{"formula": "NbO10TaV2", "sg": "Pm, No. 6", "xc": "MACE-MPA-0 (machine-learned potential)", "polycrystalline shear modulus in the Voigt-Reuss-Hill approximation [GPa]": 48.56, "VRH-averaged elastic modulus E [GPa]": 127.5, "VRH Poisson's ratio": 0.313, "polycrystalline P-wave velocity [km s⁻¹]": 6.173, "shear sound speed (polycrystalline) [km s⁻¹]": 3.224, "ΘD (elastic) [K]": 449.9}